Computed values

## NbW8 in I4/mmm, +3% biaxial strain in the (001) plane
r2SCAN meta-GGA results
length of lattice vector a: 9.844 Å
lattice constant c: 3.119 Å
density: 17.18 g cm⁻³
average nearest-neighbor distance: 2.772 Å
shortest W nearest-neighbour distance: 2.745 Å
longest W bond length in the first coordination shell: 2.821 Å

## Ni2AgCu6Sn3 in Imm2, No. 44
r2SCAN meta-GGA results
length of lattice vector a: 3.907 Å
unit-cell edge length b: 3.910 Å
lattice constant c: 22.28 Å
density: 9.395 g cm⁻³
average nearest-neighbor distance: 2.663 Å
shortest Ag nearest-neighbour distance: 2.753 Å

## ordered Rb2Cd0.5Zn0.5Sn in C2/m, No. 12
DFT (PBEsol) results
length of lattice vector a: 8.433 Å
unit-cell edge length b: 11.26 Å
lattice constant c: 6.570 Å
density: 4.032 g cm⁻³
average nearest-neighbor distance: 3.224 Å
β angle of the conventional unit cell: 90.98 deg

## MnFeCo2Ni6 in P21/m, No. 11
DFT (PBEsol) results
length of lattice vector a: 7.822 Å
unit-cell edge length b: 3.472 Å
lattice constant c: 7.855 Å
density: 9.042 g cm⁻³
average nearest-neighbor distance: 2.436 Å
β angle of the conventional unit cell: 90.34 deg